Simulation summary

| Crystal | System | Theory | Result |
|---|---|---|---|
| WSe2 | W primary knock-on atom (PKA), 2H, bonded to 6 Se, 150-atom periodic cell, 0 K, lattice optimised with r2SCAN+rVV10, four-index PKA direction [1 -0.71 -0.29 -0.73], 24° from the closest bond, path 1.0 Å from the Se atom lying 2.3 Å ahead | r²SCAN molecular dynamics | greatest kinetic energy of any other atom (after a recoil of 6.91 eV) 2.3 eV; greatest kinetic energy of any other atom (after a recoil of 11.9 eV) 4.5 eV; greatest kinetic energy of any other atom (after a recoil of 17.2 eV) 6.9 eV; greatest kinetic energy of any other atom (after a recoil of 20.6 eV) 8.5 eV; greatest kinetic energy of any other atom (after a recoil of 24.8 eV) 10.5 eV; greatest kinetic energy of any other atom (after a recoil of 27.1 eV) 11.5 eV |
| HfO2 | Hf primary knock-on atom (PKA), monoclinic baddeleyite, a < b < c, β = 99°, 7-fold coordinated by O, 192-atom cell at 0 K, recoil about 3° off [001] and 31° from the nearest bond direction, path passing 1.1 Å from the O atom 1.8 Å ahead | r²SCAN molecular dynamics | greatest kinetic energy of any other atom (after a recoil of 35.7 eV) 3.2 eV; greatest kinetic energy of any other atom (after a recoil of 39.1 eV) 3.6 eV; greatest kinetic energy of any other atom (after a recoil of 42.8 eV) 4.9 eV |